Calculated properties

## Na<sub>4</sub>TiO<sub>4</sub> (space group P-1, no. 2)
r²SCAN results
total magnetic moment per atom: 0.00 μB/atom

## TmCuMo<sub>2</sub>O<sub>8</sub> (space group C2/c, no. 15)
Boltzmann equation in r2SCAN results
r2SCAN BTE coherent share of κ<sub>lat</sub> at 300 K: 17.69 %
highest-to-lowest directional ratio of lattice thermal conductivity κ<sub>l</sub> at 300 K obtained by solving the BTE with r2SCAN force constants: 2.13
κ<sub>lat</sub> along the lowest-conductivity axis (T = 300 K, BTE, r²SCAN): 1.65 W/mK
average phonon broadening relative to mode frequency at 300 K from the BTE with the r2SCAN functional: 2.95 %
average lattice thermal conductivity at 300 K (r2SCAN): 2.5 W/mK